Calculated properties

With r2SCAN, we obtain for the (10-14) surface of Hf2CN [R-3m] (slab: large) an adsorption energy of NH3 by r2SCAN of -0.85 eV.
Calculations on ScW2 [Fd-3m] with r2SCAN (remark: −1.42 eV on another face) yield an adsorption energy of NH3 by r2SCAN of -1.16 eV.
With r2SCAN, we obtain for the (0001) surface of Li2CuGa3 intermetallic [P3m1] (slab: large) an adsorption energy of NH3 by r2SCAN of -0.66 eV.
Calculations on the ordered Hf0.5Ti1.5As (0 0 1) surface [I4mm] (slab: large) with r2SCAN yield an adsorption energy of NH3 by r2SCAN of -1.08 eV.
Calculations on YAg8 intermetallic [I4/mmm] (slab: large) with r2SCAN (remark: −1.25 eV on another face) yield an adsorption energy of NH3 by r2SCAN of -0.48 eV.
With r2SCAN, we obtain for the strontium copper arsenide SrCu4As2 [R-3m] an adsorption energy of NH3 by r2SCAN of -0.78 eV and an adsorption energy of H2O less that of NH3 by r2SCAN of -0.007 eV.